formula  case  functional  remark  result
a-InGaZnO4 at a low density of 5.24 g/cm³  O atom (neighbours Ga at 1.86 Å (which has 3 O), Zn at 1.99 Å (4 O), In at 2.09 Å (5 O); 2.78 Å from the defect) at an O vacancy (charge 0; the missing O was bonded to 2 Ga and 1 Zn; nearest metals Ga at 1.3 Å, Ga at 1.5 Å, Zn at 3.1 Å, Ga at 3.9 Å and In at 3.9 Å), broadening of 1 eV, energy axis shifted so the ZnO peak matches experiment  LAK with a full core hole on r2SCAN geometries  such values missed their lab check; a learned potential made the glass  onset of the O K-edge absorption (where the cross-section reaches 0.25 Mb) 531.22 eV; centroid of the O K-edge absorption (over 528 to 548 eV) 538.42 eV; peak energy of the O K-edge absorption (1st of 2 peaks) 533.8 eV; peak energy of the O K-edge absorption (2nd of 2 peaks) 537.5 eV
amorphous In-Ga oxide (In:Ga = 2:1)  O atom (neighbours In at 2.12 Å (which has 6 O), In at 2.15 Å (3 O), In at 2.19 Å (6 O); 3.67 Å from the defect) at an O vacancy (charge 0; the missing O was bonded to 4 In; nearest metals In at 1.8 Å, In at 2.1 Å, In at 2.3 Å, In at 2.7 Å and Ga at 3.7 Å), 1 eV broadening, energy scale calibrated to ZnO's measured peak  r2SCAN with half a core hole  such values missed their lab check; a learned potential made the glass  onset of the O K-edge absorption (where the cross-section reaches 0.25 Mb) 530.72 eV; centroid of the O K-edge absorption (over 528 to 548 eV) 538.11 eV; peak energy of the O K-edge absorption (1st of 3 peaks) 532.5 eV; peak energy of the O K-edge absorption (2nd of 3 peaks) 538.4 eV; peak energy of the O K-edge absorption (3rd of 3 peaks) 543.9 eV